| formula | symmetry | case | theory | average volume per atom [A^3/atom] |
|---|---|---|---|---|
| B₄N₄Se₃ | #3 | - | r2SCAN meta-GGA | 17 |
| Al₂W₃N₆ | #63 | - | r2SCAN meta-GGA | 10 |
| eta-Ta2N3 | Pnma | - | r2SCAN meta-GGA | 10 |
| LaScHfO₅ | #12 | - | r2SCAN meta-GGA | 14 |
| Mo₂ReO₈ | #12 | - | r²SCAN+U | 15 |
| Ga₈C | #4 | - | r2SCAN meta-GGA | 19 |
| SrZnGa₂S₅ | #1 | - | r2SCAN meta-GGA | 23 |
| Ni9Pt7 | R-3m | - | r2SCAN meta-GGA | 13 |
| ScGaN₂ | #31 | - | r2SCAN meta-GGA | 11 |
| VMoC | Pca21 | - | r2SCAN meta-GGA | 12 |
| CuV2O4 | C2/c | - | r²SCAN+U | 11 |
| SrNbVO₆ | #30 | - | r2SCAN meta-GGA | 14 |
| MgSb₂S₄ | #227 | - | r2SCAN meta-GGA | 25 |
| Fe₇Pd₄Ga | #164 | - | r2SCAN meta-GGA | 13 |
| Fe3Sc2GaO9 | P-3c1 | - | r²SCAN+U | 11 |
| RhVS₄ | #13 | - | r²SCAN+rVV10 | 18 |
| Sr₃MgAs₆O₁₈I₂ | #143 | - | r²SCAN+rVV10 | 16 |
| Tl2MoO6 | I41/a | - | r2SCAN meta-GGA | 13 |
| La2Ni2Se5 | Pnma | - | r²SCAN+rVV10 | 22 |
| Nb₃C₃Sb | #139 | - | r2SCAN meta-GGA | 14 |
| CsK4BaMg8Ga8(NO)F48·2H2O | P1 | - | r2SCAN meta-GGA | 14 |
| NiTiTe₄ | #11 | - | r²SCAN+rVV10 | 26 |
| Ca₂WAl | #129 | - | r2SCAN meta-GGA | 25 |
| Mo₂PN₄ | #227 | - | r²SCAN+rVV10 | 10 |
| B2SeS2 | C2/c | - | r²SCAN+rVV10 | 16 |
| In2N | R3m | no spin | r2SCAN meta-GGA | 20 |
| TiRuTeO₇ | #4 | - | r²SCAN+rVV10 | 11 |
| SrCaMoTe₄ | #55 | - | r2SCAN meta-GGA | 33 |
| Ti₂Mo₃Al₅ | #65 | - | r2SCAN meta-GGA | 15 |
| CoPd₄Ga₃ | #55 | - | r2SCAN meta-GGA | 14 |
| Ba₂Zn₁₁Mn₂As₂Te₆Se₆ | #115 | - | r²SCAN+rVV10 | 25 |
| ScReAs₃ | #11 | spin-unpolarized | r²SCAN+rVV10 | 18 |